Calculated properties

r2SCAN predicts that Sc4PtAg (F-43m) has a NN Sc–Pt separation of 2.68 Å and a NN Sc–Ag separation of 2.96 Å.
r²SCAN+rVV10 predicts that Rb3K4NaBr8 (R-3m) has a NN Na–Br separation of 3.18 Å, a NN K–Br separation of 3.24 Å and a NN Rb–Br separation of 3.36 Å.
r2SCAN predicts that Cu4ScSe4 (I-42m) has a NN Cu–Se separation of 2.41 Å and a NN Sc–Se separation of 2.53 Å.
r2SCAN predicts that Ni7Cu3 (C2/m) has a nearest-neighbour Ni–Ni distance of 2.45 Å and a NN Ni–Cu separation of 2.46 Å.
r2SCAN predicts that Hf2Al3Ge3 (P-4m2) has a nearest-neighbour Al–Al distance of 2.72 Å, a NN Al–Ge separation of 2.72 Å and a NN Hf–Ge separation of 2.73 Å.
r2SCAN predicts that Cu3NiS4 (I-42m) has a NN Ni–S separation of 2.18 Å and a NN Cu–S separation of 2.25 Å.
r2SCAN gives Ta4BC2 (Cmcm) a NN Ta–C separation of 2.13 Å and a NN Ta–B separation of 2.28 Å.
r2SCAN gives SrPd8P2 (C2/m) a NN Pd–P separation of 2.26 Å and a NN Sr–Pd separation of 3.20 Å.